{"formula": "Sn4SSe7", "sg": "P3m1", "case": "substitutional Te impurity at the Se site (Te_Se) (site 5 of 7), 1 in 21", "xc": "r2SCAN+rVV10", "calculated widest gap near the Fermi level [eV]": 0.581, "calculated gap between filled and empty levels [eV]": 0.581}
{"formula": "NaInSe2", "sg": "R-3m", "case": "substitutional S impurity at the Se site (S_Se), 1 in 14", "xc": "HSE06@PBE", "calculated widest gap near the Fermi level [eV]": 1.887, "calculated gap between filled and empty levels [eV]": 1.887}
{"formula": "wurtzite tin carbide", "sg": "P6_3mc", "case": "neutral vacancy on the C sublattice (V_C), 36-atom cell", "xc": "DFT (PBEsol)", "calculated widest gap near the Fermi level [eV]": 0.375, "calculated gap between filled and empty levels [eV]": 0.000}
{"formula": "Mg2CdSe2S", "sg": "Cmc2_1", "xc": "r2SCAN meta-GGA", "calculated widest gap near the Fermi level [eV]": 2.723, "calculated gap between filled and empty levels [eV]": 2.723}